DFT results

According to RPBE, the (001) surface plane of Al₄SiO₈ (C2/m, #12) (7.4 Å thin film) has an E_vac − E_VBM of 6.40 eV.